pristine (100) surface of TiN, reaction LaCp3 → C15H14La* + H* (by C-H scission, on the surface's metal atoms; LaCp3 = tris(cyclopentadienyl)lanthanum) at a full inhibitor layer of butanethiol (bound by BuSH → C4H9S* + ½ H2; 5.6 per nm²), less one molecule per cell,, 1.78 nm² cell, gas at 10 Pa | transition-state theory on r2SCAN+rVV10 (remark: not checked against measurements; from a constrained structure, not a true saddle; the final products' energy is unknown; the inhibitors move aside, over an unknown barrier; the reference layer relaxed to a lower form; with estimated vibrations) | log10 of the net rate per site in s⁻¹ at 150 °C, ignoring competing reactions: -31.4 | log10 of the net rate per site in s⁻¹ at 250 °C, ignoring competing reactions: -25.6 | log10 of the net rate per site in s⁻¹ at 350 °C, ignoring competing reactions: -21.6
a-HfO2 with an OH site density of 6.7 sites/nm², reaction O-H* + ZrCl4 → O-ZrCl3* + HCl at a full inhibitor layer of butanethiol (bound by BuSH + OH* → C4H9S* + H2O; 3.3 per nm²), less one molecule per cell,, 1.19 nm² cell | rev-vdW-DF2//r2SCAN+rVV10 (remark: not checked against measurements; one patch of a glass that a learned potential made) | ΔE_rxn (separated reactants → adsorbed products): -0.61 eV
Si-H-terminated α-cristobalite SiO2(101) (4.9 groups/nm²), methoxo(methyl)bis(methylcyclopentadienyl)hafnium adsorbed, 1.63 nm² cell | optB88-vdW//r2SCAN+rVV10 (remark: not checked against measurements) | E_ads of the molecule (negative = bound): -0.84 eV
bare CoSi2(111), ending in a Si-Co-Si trilayer, reaction MoF6 → MoF5* + F*, 1.10 nm² cell, gas at 10 Pa | transition-state theory on r2SCAN+rVV10 (remark: this method missed its lab check on sticking probabilities; a higher saddle may lie on the way; a lower path may exist; a structure isn't fully relaxed; other bonds change too; the saddle covers only part of the step; the saddle may be that of another motion) | log10 of the backward rate constant (s⁻¹) at 250 °C: 4.2
bare Cu(111), tricarbonyl(trimethylenemethane)ruthenium adsorbed on a full inhibitor layer of butanoic acid (bound by nPrCOOH → C4H7O2* + ½ H2; 6.1 per nm²), less one molecule per cell,, 1.48 nm² cell | r2SCAN+rVV10 (remark: not checked against measurements) | E_ads of the molecule (negative = bound): -0.49 eV
bare Ru(0001), reaction Ru(tmm)(CO)3 → C7H5O3Ru* + H* (by C-H scission; Ru(tmm)(CO)3 = tricarbonyl(trimethylenemethane)ruthenium) at a full inhibitor layer of butyltrihydroxysilane (bound by Si(nBu)(OH)3 → SiC4H11O3* + ½ H2; 5.1 per nm²), 1.57 nm² cell, gas at 10 Pa | transition-state theory on r2SCAN+rVV10 (remark: not checked against measurements; from a constrained structure, not a true saddle; the final products' energy is unknown; the inhibitors move aside, over an unknown barrier; with estimated vibrations) | log10 of the net rate per site in s⁻¹ at 150 °C, ignoring competing reactions: -40.9 | log10 of the net rate per site in s⁻¹ at 250 °C, ignoring competing reactions: -33.3 | log10 of the net rate per site in s⁻¹ at 350 °C, ignoring competing reactions: -28.1
W(110) (clean surface), reaction [C4H9S]* + Mo(C6H6)2 → [C4H9S]Mo(C6H6)* + C6H6 at a full inhibitor layer of butanethiol (bound by BuSH → C4H9S* + ½ H2; 6.1 per nm²), 1.48 nm² cell, gas at 10 Pa | transition-state theory on r2SCAN+rVV10 (remark: not checked against measurements; from a constrained structure, not a true saddle; with estimated vibrations) | log10(ν / s⁻¹) of the reaction out of the adsorbed state at 250 °C: 11.9 | common logarithm of the forward reaction rate coefficient (per second, from the adsorbed state) at 250 °C: -73.1
bare cubic-phase TaN(100) with a distortion, reaction Mo(C6H6)2 → Mo(C6H6)* + C6H6*, 1.54 nm² cell, gas at 10 Pa | transition-state theory on rev-vdW-DF2//r2SCAN+rVV10 (remark: this method missed its lab check on sticking probabilities; a lower, reacted state exists; a structure isn't fully relaxed; from a constrained structure, not a true saddle; its electronic state is in doubt; the ideal slab's distortion is peculiar to this cell; with estimated vibrations) | Arrhenius activation energy of the reaction from the adsorbed state at 250 °C: 0.05 eV | common logarithm of the forward reaction rate coefficient (per second, from the adsorbed state) at 250 °C: 11.4 | lg of the reactive collision probability at the surface at 250 °C: 0.0
Co native oxide surface model: wurtzite CoO(0001), 5.7 OH/nm², all bridging, HfCl4 adsorbed on a full inhibitor layer of (dimethylamino)trimethylsilane (bound by SiMe3(NMe2) + H* → SiC3H9* + C2H7N; 2.8 per nm²), 1.40 nm² cell | transition-state theory on HSE06-D3(BJ)//r2SCAN+rVV10 (remark: not checked against measurements; with estimated vibrations) | decadic logarithm of the molecular desorption rate constant in s⁻¹ at 150 °C: 12.5
bare C54-TiSi2(001), reaction C2H5O* + H2 → EtOH + H* at a full inhibitor layer of ethanol (bound by EtOH → C2H5O* + H*; 5.1 per nm²), 1.57 nm² cell, gas at 10 Pa | transition-state theory on optB88-vdW//r2SCAN+rVV10 (remark: r2SCAN+rVV10 missed its lab check on layers' densities and losses; other bonds change too; the loss may only thin the layer; the reference surface relaxed to a lower form; the slab has a lower form; the surface rearranged as it relaxed) | log10 of the net rate per site in s⁻¹ at 150 °C, ignoring competing reactions: -13.5 | log10 of the net rate per site in s⁻¹ at 250 °C, ignoring competing reactions: -9.6 | log10 of the net rate per site in s⁻¹ at 350 °C, ignoring competing reactions: -7.0 | log10 of the net rate per site in s⁻¹ at 450 °C, ignoring competing reactions: -5.2
amorphous Si3N4 with 4.3 NH2 and 4.3 NH per nm², carrying the product of N-H* + CoCp2 → N-Co(C5H5)* + CpH, reaction Co(C5H5)* + H2 → CoH* + CpH, 1.16 nm² cell, gas at 10 Pa | transition-state theory on rev-vdW-DF2//r2SCAN+rVV10 (remark: not checked against measurements; a bond of the adsorbed molecule is much longer than in the gas; includes a rearrangement of the surface; its edge-sharing tetrahedra may be unusually reactive; one patch of a glass that a learned potential made; the precursor's own reaction is doubtful; the reference surface relaxed to a lower form; the slab has a lower form) | Arrhenius activation energy of the reaction from the adsorbed state at 250 °C: 0.62 eV | common logarithm of the forward reaction rate coefficient (per second, from the adsorbed state) at 250 °C: 7.3
hydroxylated monoclinic ZrO2(-111), with 4.5 bridging OH per nm², carrying the product of O-H* + Ru(cymene)(chd) → O-Ru(cymene)(chd·H)*, reaction Ru(cymene)(chd·H)* + H2 → Ru(chd·H)(H2)* + cymene (with the co-reactant's H-H bond parted), 1.33 nm² cell | r2SCAN+rVV10 (remark: not checked against measurements; a higher saddle may lie on the way; a lower path may exist; the saddle covers only part of the step) | activation barrier from the adsorbed state: 0.70 eV | energy of the transition state with respect to the separated reactants: 0.58 eV
bare Pt(111), H2O adsorbed on a full inhibitor layer of butanethiol (bound by BuSH → C4H9S* + ½ H2; 5.4 per nm²), 1.67 nm² cell, gas at 10 Pa | transition-state theory on r2SCAN+rVV10 (remark: this method missed its lab check on layers' densities and losses; the reference surface relaxed to a lower form) | log10(θ) at adsorption-desorption equilibrium for the intact molecule, 250 °C, reactions ignored: -9.0
amorphous TiO2 (4.1 OH per nm²) with Mo(NMe2)4 chemisorbed at a surface O-H site as O-Mo(NMe2)3* after loss of one dimethylamine molecule, reaction Mo(NMe2)3* + H2 → MoH(NMe2)2* + HNMe2, 1.46 nm² cell, gas at 10 Pa | transition-state theory on optB88-vdW//r2SCAN+rVV10 (remark: not checked against measurements; its electronic state is in doubt; one patch of a glass that a learned potential made; the precursor's own reaction is doubtful) | Ea for desorption of the gaseous product (Arrhenius, 250 °C): 1.51 eV | log10 k_des (k_des in s⁻¹) for the gaseous product at 250 °C: 2.8
Co(0001) (clean surface), reaction Hf(NMe2)4 → Hf(NMe2)3* + NMe2* (Hf(NMe2)4 = tetrakis(dimethylamido)hafnium) at a full inhibitor layer of butylphosphonic acid (bound by BuPO3H2 → PC4H10O3* + ½ H2; 5.4 per nm²), 1.47 nm² cell | r2SCAN+rVV10 (remark: not checked against measurements; a surface atom is drawn up, over an unknown barrier; the top may be a constrained point on the way into the layer) | energy of the transition state with respect to the separated reactants: 4.35 eV
amorphous WO3 with 4.1 OH·nm⁻² representing the native oxide on tungsten, following the surface reaction O-H* + MoOF4 → O-MoOF3* + HF, reaction MoOF3* + H2 → MoHF3(OH)*, 1.46 nm² cell | rev-vdW-DF2//r2SCAN+rVV10 (remark: not checked against measurements; from a constrained structure, not a true saddle; one patch of a glass that a learned potential made; the precursor's own reaction is doubtful) | activation barrier from the adsorbed state: 2.08 eV | energy of the transition state with respect to the separated reactants: 1.91 eV